Simulation summary

According to mTASK, a sheet of SiTe2 (P21/c) (1 layer) has a computed band gap of 2.58 eV.

According to r2SCAN, CrInCs₂I₆ (Fm3̄m, No. 225) (remark: not the ground state) has a computed band gap of 0.59 eV.

At the HSE12s level, the (100) surface plane of AuSrP (Cmc2₁, No. 36) (film thickness 12.0 Å) shows a computed band gap of 0.99 eV.

According to HSE06, Pd₃C (P6₃22, No. 182) has a computed band gap of 0.00 eV.

At the HSE12s level, a (100) film of BaPtGa3 (about 11 Å thick, with Ge for the outermost Ga) shows a computed band gap of 0.00 eV.

According to r2SCAN, the (110) surface plane of In₄ZnCa₅ (P4/mmm, No. 123) (film thickness 8.0 Å) has a computed band gap of 0.00 eV.

According to HSEsol, a slab model of the (001) surface of InBa₄O (about 9 Å thick, orientation given in the ordered crystal's axes, with lead in place of the outermost barium) has a computed band gap of 0.00 eV.

At the PBEsol level, the (100) surface plane of FeMnGe (Pnma, No. 62) (film thickness 12.8 Å) shows a computed band gap of 0.00 eV.